Compound, Space group, Method, Result
triclinic KReH2Br8, No. 2, r2SCAN+rVV10, nearest-neighbour H–Br distance 1.45 Å; nearest-neighbour Re–Br distance 2.46 Å; nearest-neighbour K–Br distance 3.28 Å
orthorhombic Sr4InN, No. 63, r2SCAN+rVV10, nearest-neighbour Sr–N distance 2.46 Å; nearest-neighbour Sr–In distance 3.57 Å
monoclinic Tl3Bi2MnSe6, No. 12, r2SCAN+rVV10, nearest-neighbour Mn–Se distance 2.66 Å; nearest-neighbour Bi–Se distance 2.93 Å; nearest-neighbour Tl–Se distance 3.15 Å
tetragonal Sm2Hf2O5S2, No. 139, r2SCAN, nearest-neighbour Hf–O distance 1.94 Å; nearest-neighbour Sm–O distance 2.53 Å; nearest-neighbour Sm–S distance 2.92 Å
La2NiSiI2, P3m1, r2SCAN+rVV10, nearest-neighbour Ni–Si distance 2.45 Å; nearest-neighbour La–Ni distance 3.06 Å; nearest-neighbour La–Si distance 3.07 Å; nearest-neighbour La–I distance 3.29 Å
ThWB4, Cmmm, r2SCAN, smallest boron–boron separation d_min 1.74 Å; nearest-neighbour W–B distance 2.41 Å; nearest-neighbour Th–B distance 2.78 Å
hexagonal Hf3Au4Ge2, No. 189, r2SCAN, nearest-neighbour Au–Ge distance 2.55 Å; smallest gold–gold separation d_min 2.75 Å; nearest-neighbour Hf–Au distance 2.82 Å
tetragonal Zr2Ti5Co2Rh, No. 127, r2SCAN, nearest-neighbour Ti–Co distance 2.42 Å; nearest-neighbour Ti–Rh distance 2.68 Å; nearest-neighbour Zr–Co distance 2.83 Å
tetragonal Cr2Ru5SiB2, No. 127, r2SCAN, nearest-neighbour Ru–B distance 2.14 Å; nearest-neighbour Ru–Si distance 2.46 Å; nearest-neighbour Cr–B distance 2.53 Å
Mn5Fe5Si6, Amm2, r2SCAN, smallest iron–iron separation d_min 2.34 Å; nearest-neighbour Fe–Si distance 2.35 Å; nearest-neighbour Mn–Si distance 2.40 Å
orthorhombic YGeTe4, No. 36, r2SCAN+rVV10, nearest-neighbour Ge–Te distance 2.67 Å; smallest tellurium–tellurium separation d_min 2.73 Å; nearest-neighbour Y–Te distance 3.07 Å
hexagonal NbPtZn, No. 194, r2SCAN, nearest-neighbour Pt–Zn distance 2.58 Å; smallest niobium–niobium separation d_min 2.65 Å
monoclinic AgTiO(AsO4), No. 15, r2SCAN, nearest-neighbour As–O distance 1.69 Å; nearest-neighbour Ti–O distance 1.87 Å; nearest-neighbour Ag–O distance 2.38 Å
orthorhombic TaVW3, No. 63, r2SCAN, nearest-neighbour V–W distance 2.68 Å; smallest tungsten–tungsten separation d_min 2.73 Å; nearest-neighbour Ta–W distance 2.74 Å
orthorhombic Ta6NbAl, No. 65, r2SCAN, nearest-neighbour Ta–Nb distance 2.77 Å; smallest tantalum–tantalum separation d_min 2.84 Å; nearest-neighbour Ta–Al distance 2.85 Å
orthorhombic CuAuIn, No. 74, r2SCAN, nearest-neighbour Cu–Au distance 2.62 Å; smallest copper–copper separation d_min 2.62 Å; nearest-neighbour Cu–In distance 2.95 Å
orthorhombic Ba8RhAu3, No. 21, r2SCAN, nearest-neighbour Ba–Rh distance 3.05 Å; nearest-neighbour Ba–Au distance 3.26 Å
triclinic C3BiH9, No. 2, r2SCAN+rVV10, nearest-neighbour C–H distance 1.09 Å; nearest-neighbour C–Bi distance 2.27 Å
monoclinic ZrNb5C4, No. 12, r2SCAN, nearest-neighbour Nb–C distance 2.19 Å; nearest-neighbour Zr–C distance 2.28 Å
orthorhombic Ru2PtGa3, No. 65, r2SCAN, nearest-neighbour Ru–Ga distance 2.57 Å; nearest-neighbour Pt–Ga distance 2.61 Å
tetragonal YTiMnSi2, No. 119, r2SCAN, smallest silicon–silicon separation d_min 2.39 Å; nearest-neighbour Mn–Si distance 2.53 Å; nearest-neighbour Ti–Si distance 2.53 Å; nearest-neighbour Y–Si distance 3.06 Å
Ba2Sr2In2N, I41/amd, r2SCAN, nearest-neighbour Ba–N distance 2.62 Å; nearest-neighbour Sr–N distance 2.67 Å; smallest indium–indium separation d_min 3.51 Å
orthorhombic Y4Pd3Au, No. 25, r2SCAN, nearest-neighbour Y–Pd distance 2.89 Å; nearest-neighbour Pd–Au distance 2.92 Å
orthorhombic RbZnNpTe3, No. 63, r2SCAN+rVV10, nearest-neighbour Zn–Te distance 2.64 Å; nearest-neighbour Np–Te distance 3.14 Å; nearest-neighbour Rb–Te distance 3.65 Å